{"formula": "Ti6AlN7", "sg": "C2/m", "xc": "r²SCAN+SOC", "DOS within ~0.4 eV of E_F [states/eV per atom]": 0.346}
{"formula": "K2SrC2O6", "sg": "R-3m, no. 166", "xc": "MACE-MPA-0 (machine-learned potential)", "elastic constant C44 [GPa]": 13.31, "polycrystalline Poisson's ratio ν (Hill average)": 0.286, "longitudinal sound speed in the polycrystalline material [km/s]": 4.893, "polycrystalline transverse sound velocity [km/s]": 2.676, "elastic Debye temperature θ_D [K]": 355.0}